Computed values

With r2SCAN meta-GGA, we obtain for Ti diffusion via vacancies in IrSi (space group Pnma) (at an Ir lattice site with a paired Ir vacancy, cell axes ordered b < a < c) (remark: this method missed its lab check; an upper bound) an E<sub>a</sub> for diffusion at constant c<sub>v</sub> of 3.03 eV.